| Formula | System | Method | Remark | Energy of the transition state relative to the neutral site alone and H2O in the gas [eV] |
|---|---|---|---|---|
| regular Si-O bond near the interface of SiO2 on Si0.5Ge0.5(001) strained to Si | 0.8 Å into the amorphous SiO2 from interface 1, total charge 0, reaction: among the atoms of Si-O + H2O, a step that breaks O-H and forms Si-O, Si-O and O-H | HSE06 | one path at one site in one model; a more direct path may be much lower; not checked against measurements | 2.12 |